Simulation summary

## Ni3Fe in P6_3/mmc, (0001) facet, 4.0-Å-thick slab
SCAN+rVV10 results
average DOS within approximately ±0.2 eV of the Fermi level: 0.796 states/eV per atom
spin polarization around the Fermi energy: -60.24 %
maximum site-projected spin moment: 3.215 μB